Calculated properties

We ran DFT-r2SCAN on a neutral Co-site vacancy (VCo) in CoFeCe (Imma, orthorhombic) and found that its change in total supercell magnetisation on introducing a vacancy is -0.24 Bohr magnetons.

When ZnMg8N6 (C2/m, monoclinic) is calculated with DFT-HSE06, the calculated minimum direct band gap is 2.38 eV.

When Ga2Al4O10 (Pnnm, orthorhombic) is calculated with DFT-HSE06, the calculated minimum direct band gap is 5.72 eV.

When Ga2SeS (P-3m1, trigonal) is calculated with vdW-DF3-opt2, the average volume per atom is 23.3 A^3/atom.

We ran r2SCAN+rVV10 on the (40-1) surface of Cd2Ge2SbP3 (C2) and found that its surface energy per unit area is 0.76 J m⁻².

We ran DFT-r2SCAN on RhZr3S(130) (Cmcm, orthorhombic) and found that its vacuum work function is 3.90 eV.

We ran HSE06+D3 on SnZnLi2S4 (I-42m, tetragonal) and found that its average volume per atom is 20.1 A^3/atom.

When Cu9Al27As17NSe18 (Pmm2) is calculated with r2SCANh, the bandgap calculated with spin–orbit coupling (SOC) is 1.62 eV, the ρ_calc is 4.26 g/cm3 and the energy above the lowest-energy combination of other phases is 37 meV/atom.

We ran DFT-r2SCAN on AuAsO4 (C2/c, monoclinic) and found that its compression modulus is 28 GPa.

We ran the study of a defect in HSE06 (with r2SCAN's lattice and size correction) on a Sc dopant on a Sr site (ScSr) in U3SrK4O12 (Im-3m, cubic) and found that its donor level below the CBM (HSE06) is 1.52 eV and its HSE06 ionization energy of the deepest defect level, measured from the nearer band edge is 1.52 eV.

We ran r2SCAN+rVV10 on MgCu2SiTe4 (I-42m, tetragonal) and found that its heat of formation is -0.32 eV/atom.

We ran DFT-r2SCAN on a neutral Te-site vacancy (VTe) in Sc4GeTe4 (C2/m, monoclinic) and found that its change in total supercell magnetisation on introducing a vacancy is 0.00 Bohr magnetons.

We ran DFT-r2SCAN on delafossite InAgO2 and found that its heat of formation is -1.24 eV/atom.

We ran DFT-r2SCAN on Ga2NiY (Cmcm, orthorhombic) and found that its heat of formation is -0.69 eV/atom.

When MnFePd6 (P4/mmm) is calculated with DFT-r2SCAN, the ρ_calc is 10.65 g/cm3, the energy above the lowest-energy combination of other phases is 1 meV/atom, the energy of cohesion is 4.32 eV/atom and the electronic density of states at the Fermi level N(EF) is 0.65 per eV per atom.

When TlY3 (P6_3/mmc, hexagonal) is calculated with DFT-r2SCAN, the heat of formation is -0.26 eV/atom.